Compound & Space group & Case & Theory & Remark & Result \\
\hline
rutile TiO$_2$ & - & point defect Tc$_{Ti}$, charge +2, spin 1/2, about C2 symmetry, nucleus: Ti with 6 O at 1.93 to 2.07 Å, 3.63 Å from the atom with the most spin, mean of 4 alike & DD-PBE0 on HSE06 geometries & hardly checked against measurements for such a metal & isotropic part of the ⁴⁷Ti hyperfine tensor -3.09 MHz; A$_{dip}$(⁴⁷Ti) (A∥ = A$_{iso}$ + 2A_dip) -0.42 MHz \\
HfO$_2$ & Pca2$_1$, #29 & point defect Ti$_{Hf}$, charge -1, spin 1/2, about C1 symmetry, nucleus: Ti with 7 O at 2.03 to 2.39 Å, part of the defect and with the most spin & DFT-HSE06 & transition-metal guests' couplings missed their lab check; much of the isotropic part may be the PAW potential's error; the electron may be partly the host's own; the orbital term is left out, and may be large & isotropic part of the ⁴⁷Ti hyperfine tensor 44.4 MHz \\
B1 MgO & - & H$_{i}$-Ti$_{Mg}$ associate, charge 0, spin 1/2, about Cs symmetry, nucleus: Ti with 1 H at 1.62 Å and 6 O at 2.15 to 2.18 Å, part of the defect and with the most spin & DFT-HSE06 & transition-metal guests' couplings missed their lab check; much of the isotropic part may be the PAW potential's error; the orbital term is left out, and may be large & isotropic part of the ⁴⁷Ti hyperfine tensor 45.5 MHz \\